Calculated properties

[r2SCAN+rVV10] SiMe3(NHSiMe3) adsorbed on amorphous InGaZnO4 with 6.9 OH per nm², coverage 0.86 per nm², intact (remark: not checked against measurements; one small patch, and a learned potential made the glass; the surface is metastable, as it has a lower form): binding energy to the surface (negative if bound) = -1.34 eV
[hybrid DFT (HSE06)] Gd,Ce-codoped polar orthorhombic (Pca2_1) HfO2 with Gd on 6.25% and Ce on 3.12% of the cation sites and compensating vacancies on 1.56% of the O sites, stress-free, one quasi-random Hf29Gd2CeO63 cell (remark: not checked against measurements): mean optical dielectric constant = 4.41